First-principles data

PBE predicts that the (110) surface of PtNiGeSi [Pmm2] (7.1 Å film) (remark: doubtful) has a D(E) averaged from about 0.2 eV below to about 0.2 eV above E_F of 0.303 states/eV per atom.

LDA predicts that the (10-10) surface of hexagonal FeTe [P63/mmc] (14.3 Å film) has a D(E) averaged from about 0.2 eV below to about 0.2 eV above E_F of 1.191 states/eV per atom, a spin polarization ratio near the Fermi energy of -41.17 % and a maximum local spin moment of 2.411 μB.

PBE gives IrO2 [P42/mnm] a D(E) averaged from about 0.2 eV below to about 0.2 eV above E_F of 0.471 states/eV per atom.

rVV10 predicts that TaVC2 [P4/mmm] has a D(E) averaged from about 0.2 eV below to about 0.2 eV above E_F of 0.517 states/eV per atom and a mean Fermi speed of 5.079 10⁵ m/s.

rSCAN predicts that the (001) surface of LiZn [Fd-3m] (7.4 Å film) has a D(E) averaged from about 0.2 eV below to about 0.2 eV above E_F of 0.460 states/eV per atom.

AM05 gives CoGe [Pm-3m] a D(E) averaged from about 0.2 eV below to about 0.2 eV above E_F of 0.867 states/eV per atom, a spin polarization ratio near the Fermi energy of -47.31 % and a maximum local spin moment of 0.625 μB.

LDA gives the (010) surface of C54 TiGe2 [Fddd] (10.8 Å film) a D(E) averaged from about 0.2 eV below to about 0.2 eV above E_F of 0.558 states/eV per atom.

PBEsol predicts that a slab model of the (110) surface of InPbTe2 (about 13 Å thick ({100} on the underlying cubic axes), with Sr for the outermost Pb) (remark: doubtful) has a D(E) averaged from about 0.2 eV below to about 0.2 eV above E_F of 0.315 states/eV per atom.

PW91 predicts that NiAl2 [Immm] has a D(E) averaged from about 0.2 eV below to about 0.2 eV above E_F of 0.264 states/eV per atom and a mean Fermi speed of 7.876 10⁵ m/s.

PBEsol gives the (010) IrCu3Al5 surface [Imm2] (6.5 Å film) (remark: doubtful: the k-mesh, or the interpolation on it, may be too coarse) a D(E) averaged from about 0.2 eV below to about 0.2 eV above E_F of 0.349 states/eV per atom.

PBE+D3(BJ) gives a sheet of TaWSe4 [C2/m] (2 layers) a D(E) averaged from about 0.2 eV below to about 0.2 eV above E_F of 0.550 states/eV per atom.

PBEsol predicts that a (100) film of ScAg2 (about 7 Å thick, with Au for the outermost Ag) has a D(E) averaged from about 0.2 eV below to about 0.2 eV above E_F of 0.762 states/eV per atom.

LDA predicts that VTeSe [P3m1] has a D(E) averaged from about 0.2 eV below to about 0.2 eV above E_F of 0.932 states/eV per atom, a mean Fermi speed of 2.644 10⁵ m/s, a maximum local spin moment of 0.001 μB and a spin polarization ratio near the Fermi energy of -0.40 %.

r2SCAN gives a slab model of the (111) surface of MnPt3 (about 9 Å thick) a D(E) averaged from about 0.2 eV below to about 0.2 eV above E_F of 0.833 states/eV per atom, a spin polarization ratio near the Fermi energy of -8.90 % and a maximum local spin moment of 4.172 μB.

LDA predicts that the (010) TiGeSi surface [Fdd2] (10.7 Å film) has a D(E) averaged from about 0.2 eV below to about 0.2 eV above E_F of 0.659 states/eV per atom.

r2SCAN predicts that a slab model of the (010) surface of Ag2InSn (about 10 Å thick (on the ordered crystal's own axes), with Au for the outermost In) (remark: doubtful) has a D(E) averaged from about 0.2 eV below to about 0.2 eV above E_F of 0.265 states/eV per atom.